Simulation summary

Y3InSb4O16 (P2, No. 3); a calculation of effective masses (r2SCAN on HSE06's structure, without spin-orbit coupling); m_h* along the lightest direction: 3.59 mₑ; largest principal effective mass of holes: 7.50 mₑ; splitting between the top two valence bands at the VBM: 0.14 eV; smallest splitting between the lowest and next conduction bands near the conduction band minimum: 1.47 eV; minimum splitting between the top two valence bands near the VBM: 0.01 eV; energy separation between the CBM and the opposite-spin conduction band edge: 0.00 eV
pyrochlore Mn2In2O7; r²SCAN; m_h* along the lightest direction: 3.36 mₑ; largest principal effective mass of holes: 3.36 mₑ; density of states effective mass of holes m_dh: 4.19 mₑ; splitting between the top two valence bands at the VBM: 0.00 eV; minimum splitting between the top two valence bands near the VBM: 0.00 eV; abs(E_v↑ − E_v↓): 0.11 eV
K2PdBr4 (P4/mmm, No. 123); a calculation of effective masses (r2SCAN on HSE06+D3's structure, without spin-orbit coupling); m_h* along the lightest direction: 1.67 mₑ; largest principal effective mass of holes: 8.49 mₑ; splitting between the top two valence bands at the VBM: 0.13 eV; smallest splitting between the lowest and next conduction bands near the conduction band minimum: 4.52 eV; minimum splitting between the top two valence bands near the VBM: 0.00 eV; r2SCAN max(m_e*, m_h*) over all directions: 8.49 mₑ
Pb4GeS5 (P1); a calculation of effective masses (r2SCAN on HSE06's structure, without spin-orbit coupling); m_h* along the lightest direction: 0.62 mₑ; largest principal effective mass of holes: 0.77 mₑ; splitting between the top two valence bands at the VBM: 0.81 eV; smallest splitting between the lowest and next conduction bands near the conduction band minimum: 0.70 eV; minimum splitting between the top two valence bands near the VBM: 0.28 eV; r2SCAN max(m_e*, m_h*) over all directions: 0.77 mₑ
BaSb2O6 (P-31m, No. 162); a calculation of effective masses (r2SCAN on HSE06's structure, without spin-orbit coupling); m_h* along the lightest direction: 3.19 mₑ; largest principal effective mass of holes: 5.47 mₑ; splitting between the top two valence bands at the VBM: 0.39 eV; smallest splitting between the lowest and next conduction bands near the conduction band minimum: 2.79 eV; minimum splitting between the top two valence bands near the VBM: 0.00 eV; energy separation between the CBM and the opposite-spin conduction band edge: 0.00 eV
CaGeSiO5 (C2/c, No. 15); a calculation of effective masses (r2SCAN on HSE06's structure, without spin-orbit coupling); m_h* along the lightest direction: 1.34 mₑ; largest principal effective mass of holes: 22.48 mₑ; splitting between the top two valence bands at the VBM: 0.47 eV; smallest splitting between the lowest and next conduction bands near the conduction band minimum: 2.40 eV; minimum splitting between the top two valence bands near the VBM: 0.16 eV
Li2BeSbH (R3m); a calculation of effective masses (r2SCAN on HSE06's structure, without spin-orbit coupling); m_h* along the lightest direction: 0.31 mₑ; largest principal effective mass of holes: 1.95 mₑ; splitting between the top two valence bands at the VBM: 0.06 eV; smallest splitting between the lowest and next conduction bands near the conduction band minimum: 0.85 eV; minimum splitting between the top two valence bands near the VBM: 0.00 eV
LuAgSe2 (R-3m); a calculation of effective masses (r2SCAN on HSE06's structure, without spin-orbit coupling); m_h* along the lightest direction: 0.33 mₑ; largest principal effective mass of holes: 0.69 mₑ; splitting between the top two valence bands at the VBM: 0.00 eV; smallest splitting between the lowest and next conduction bands near the conduction band minimum: 0.44 eV; minimum splitting between the top two valence bands near the VBM: 0.00 eV
K2Pb2O3 (R32, No. 155); a calculation of effective masses (r2SCAN on HSE06's structure, without spin-orbit coupling); m_h* along the lightest direction: 0.39 mₑ; largest principal effective mass of holes: 0.85 mₑ; splitting between the top two valence bands at the VBM: 1.37 eV; smallest splitting between the lowest and next conduction bands near the conduction band minimum: 0.00 eV; minimum splitting between the top two valence bands near the VBM: 1.28 eV
RhPS (P213, No. 198); a calculation of effective masses (r2SCAN on HSE06's structure, without spin-orbit coupling); m_h* along the lightest direction: 0.45 mₑ; largest principal effective mass of holes: 0.45 mₑ; splitting between the top two valence bands at the VBM: 0.29 eV; smallest splitting between the lowest and next conduction bands near the conduction band minimum: 0.14 eV; minimum splitting between the top two valence bands near the VBM: 0.00 eV; energy separation between the CBM and the opposite-spin conduction band edge: 0.00 eV
MgZn2As2 (P-3m1, No. 164); a calculation of effective masses (r2SCAN on HSE06's structure, without spin-orbit coupling); m_h* along the lightest direction: 0.77 mₑ; largest principal effective mass of holes: 0.82 mₑ; splitting between the top two valence bands at the VBM: 0.00 eV; smallest splitting between the lowest and next conduction bands near the conduction band minimum: 1.23 eV; minimum splitting between the top two valence bands near the VBM: 0.00 eV; r2SCAN mean effective mass m* of the heavier carrier type: 0.80 mₑ
Ra2CdWO6 (Fm-3m, No. 225); a calculation of effective masses (r2SCAN on HSE06's structure, without spin-orbit coupling); m_h* along the lightest direction: 1.00 mₑ; largest principal effective mass of holes: 1.00 mₑ; splitting between the top two valence bands at the VBM: 0.32 eV; smallest splitting between the lowest and next conduction bands near the conduction band minimum: 0.58 eV; minimum splitting between the top two valence bands near the VBM: 0.00 eV